First-principles data

1. (100) ZrSiS surface (P4/nmm), 8.8 Å film: PET-OMAD-S (machine-learned potential) γ_surf 1.76 J/m2
2. (010) SrMgF4 surface (Cmc21), 22.1 Å film: LDA (remark: doubtful: it includes the strain energy of another functional's geometry) γ_surf 0.59 J/m2
3. (11-20) La2CCl surface (R-3m), 7.6 Å film: GGA-PBE (remark: doubtful: it includes the strain energy of another functional's geometry) γ_surf 0.99 J/m2
4. (010) Ge2BiSbTe5 surface (Cm), 12.3 Å film: RPBE (remark: doubtful: it includes the strain energy of another functional's geometry) γ_surf 0.01 J/m2
5. (100) LaNi2Ge2 surface (I4/mmm), 8.3 Å film: r²SCAN (remark: doubtful: it includes the strain energy of another functional's geometry) γ_surf 1.33 J/m2
6. TiRhCoAl (P4mm), (110) surface, 4.2 Å film: r²SCAN (remark: doubtful: it includes the strain energy of another functional's geometry) γ_surf 1.92 J/m2
7. (10-10) α-Ta2C surface (P-3m1), 8.0 Å film: GGA-PBEsol γ_surf 3.93 J/m2
8. Ga3B2As4Sb (R3m), (11-20) surface, 3.9 Å film: AM05 (remark: doubtful: it includes the strain energy of another functional's geometry) γ_surf 0.30 J/m2
9. wurtzite AlAs (P63mc), (11-20) surface, 12.0 Å film: GGA-PBE (remark: doubtful: it includes the strain energy of another functional's geometry) γ_surf 0.68 J/m2
10. (010) In2AlAs3 surface (Cc), 12.8 Å film: GGA-PBEsol (remark: doubtful: it includes the strain energy of another functional's geometry) γ_surf 0.70 J/m2
11. (11-20) Ir2GaPb surface (P-6m2), 7.9 Å film: PET-OMat-S (machine-learned potential) γ_surf 1.04 J/m2
12. (11-20) TaPbSe2 surface (P-6m2), 8.5 Å film: PET-OMAD-S (machine-learned potential) γ_surf 0.90 J/m2
13. (110) VGeSi surface (F222), 8.2 Å film: GGA-PBEsol (remark: doubtful: it includes the strain energy of another functional's geometry) γ_surf 2.20 J/m2
14. (11-20) NiAs-type NiS surface, 6.8 Å film: LDA γ_surf 0.86 J/m2
15. (001) rutile-type SiO2 surface, 12.1 Å film: rigid-ion Morse (force field) γ_surf 2.40 J/m2 [measured: SiO2 (amorphous): mean surface energy 0.26 J/m² (296 K, total surface energy, anhydrous, heat of solution)]
16. (110) HfZrN2 surface (P4/mmm), 6.9 Å film: SevenNet-0 (machine-learned potential) γ_surf 1.32 J/m2
17. (110) CsCl-type CsH surface, 10.9 Å film: PET-MAD-S 1.6 (machine-learned potential) γ_surf 0.18 J/m2
18. (11-20) In2AlPAs2 surface (P3m1), 6.3 Å film: PBEsol+D3 (remark: doubtful: it includes the strain energy of another functional's geometry) γ_surf 0.85 J/m2
19. (001) B1 ZnO surface, 13.0 Å film: PBE+D3 (remark: doubtful: it includes the strain energy of another functional's geometry) γ_surf 1.03 J/m2
20. (010) Cs2Rb surface (Fmmm), 15.1 Å film: GGA-PBE (remark: doubtful: it includes the strain energy of another functional's geometry) γ_surf 0.07 J/m2
21. (001) Mo surface (Im-3m), 11.0 Å film: r²SCAN γ_surf 3.52 J/m2 [measured: Mo (Im-3m): mean surface energy 1.96 J/m² (solid-vapor, at the melting point)]
22. (11-20) delta-WN surface (P-6m2), 7.1 Å film: PET-MAD-S 1.6 (machine-learned potential) γ_surf 1.97 J/m2
23. (110) LaO surface (Fm-3m), 10.8 Å film: RPBE (remark: doubtful: it includes the strain energy of another functional's geometry) γ_surf 1.01 J/m2
24. (11-20) InAl2Sb3 surface (P3m1), 6.7 Å film: GGA-PBEsol γ_surf 0.57 J/m2